Simulation summary

mTASK gives AgSbS₂ in P2/c, #13 an electron effective mass of 0.39 m_0.
LDA predicts that lead cadmium sulfide (Pb₅CdS₆) in P-3m1, #164 (remark: doubtful) has an electron effective mass of 0.24 m_0.
rev-vdW-DF2 gives mercury oxide (HgO) in C2/c, #15 an electron effective mass of 0.73 m_0.
mBEEF predicts that calcium chromium oxide (CaCr₂O₆) in C2/m, #12 (remark: doubtful) has an electron effective mass of 2.76 m_0.
PBEsol gives strontium magnesium oxide (SrMg₄O₅) in C2/m, #12 an electron effective mass of 0.34 m_0.
HSEsol gives Zn₂Ga₂N₂SO in Pm, #6 an electron effective mass of 0.19 m_0.
HSE06 predicts that Mg2Al3GaS4Se4 in P1 has an electron effective mass of 0.27 m_0.
r2SCAN gives SrGeSe₃ in C2/m, #12 an electron effective mass of 0.25 m_0.
rev-vdW-DF2 gives aluminum gallium sulfide (Al₅GaS₆) in Cm, #8 an electron effective mass of 0.80 m_0.
r2SCAN gives Ir₄As₄TeSe₃ in R3, #146 an electron effective mass of 0.99 m_0.
SOGGA11 gives barium aluminum gallium oxide (Ba₂AlGa₃O₈) in P3, #143 an electron effective mass of 0.49 m_0.
PBEsol predicts that RbNa₂SbO₄ in I222, #23 has an electron effective mass of 0.44 m_0.
PBEsol predicts that Ag₄Cd₂SiGeS₈ in Pm, #6 has an electron effective mass of 0.15 m_0.
PBEsol predicts that Sc3Cu3Se4S2 in Cm (remark: doubtful) has an electron effective mass of 0.64 m_0.
optB88-vdW predicts that KNbO3 in Amm2 has an electron effective mass of 0.47 m_0.
r2SCAN+rVV10 predicts that Sn2HfSiO6 in R3 has an electron effective mass of 0.96 m_0.